Calculated properties

## RuCa₂O₄ (Pbca, no. 61), (001) surface plane
RPBE results
E_ads(H) from RPBE: -0.27 eV
ΔE_CH₃* (RPBE): 1.13 eV
difference in adsorption energy (H minus CH₃) calculated with the RPBE functional: -1.40 eV

## Eu7Er8VTe16 (R-3m)
r²SCAN+rVV10 results
ΔEf: -1.62 eV per atom

## V₃ScO₉ (P2₁/m, no. 11), (101) surface plane
r2SCAN results
γ_surf: 0.48 J/m²

## AgZnGaTe3 (I-42d)
a fit to the RPA's screening (on r²SCAN's bands) results
screening parameter: 1.15 Å⁻¹